LAK on r2SCAN geometries run on amorphous In-Zn oxide (In:Zn = 2:1), In atom (bonded to 5 O; to 6 O without the defect; 2.05 Å from the defect) at an O vacancy (charge 0; the missing O was bonded to 3 In and 1 Zn; nearest metals In at 1.6 Å, Zn at 1.8 Å, In at 2.0 Å, In at 2.9 Å and In at 3.7 Å) (remark: such values missed their lab check, which had only other elements; a learned potential made the glass; includes a lasting rearrangement of the glass) finished: quadrupole coupling C_Q of ¹¹⁵In = -120 MHz
LAK on r2SCAN geometries run on indium zinc oxide (amorphous, 5 In per 1 Zn), In atom (bonded to 6 O; to 5 O without the defect; 3.65 Å from the defect) at an O vacancy (charge +2; the missing O was bonded to 4 In; nearest metals In at 1.8 Å, In at 2.4 Å, In at 2.9 Å, In at 3.0 Å and Zn at 3.2 Å) (remark: such values missed their lab check, which had only other elements; a learned potential made the glass) finished: quadrupole coupling C_Q of ¹¹⁵In = -251 MHz